Calculated properties

monoclinic Sn5O6 (space group P2_1/c) | r2SCAN and r2SCAN+rVV10 | electronic permittivity: 6.03 | ionic permittivity: 5.51 | refractive index: 2.46 | birefringence: 0.149 | reflectance below the gap: 0.177 | electronic polarisability: 28.3 Å³ per formula unit
tetragonal Rb4OBr2 (space group I4/mmm) | r2SCAN and r2SCAN+rVV10 | electronic permittivity: 2.60 | ionic permittivity: 6.29 | refractive index: 1.61 | birefringence: 0.032 | reflectance below the gap: 0.055 | electronic polarisability: 20.5 Å³ per formula unit
rhombohedral NiCr2TiO6 (space group R3) | HSE06 | electronic permittivity: 5.31 | refractive index: 2.30 | birefringence: 0.026 | reflectance below the gap: 0.156 | electronic polarisability: 13.9 Å³ per formula unit
AgAu2PS4 (space group I222) | r2SCAN and r2SCAN+rVV10 (remark: has imaginary modes) | electronic permittivity: 6.84 | refractive index: 2.62 | birefringence: 0.404 | reflectance below the gap: 0.200 | electronic polarisability: 27.1 Å³ per formula unit | highest polar longitudinal frequency: 528 cm-1